- trigonal Mg3Ta2Mo2Si2N10 [P-3m1, no. 164]: DFT (r2SCAN) mean atomic volume 10.2 Å3/atom
- KBa7Bi3Se3 [R3]: DFT (r2SCAN) magnetic moment per atom 0.00 Bohr magnetons per atom